Calculated properties

Mg2Pt in I4/mcm, (101) facet, 10.5 Å thick film / DFT (PBEsol) / surface energy: 1.26 J/m²
LaAgSeTe in R-3m, (11-20) surface, 9.5 Å film / DFT (LDA) (remark: doubtful: it includes the strain energy of another functional's geometry) / surface energy: 0.53 J/m²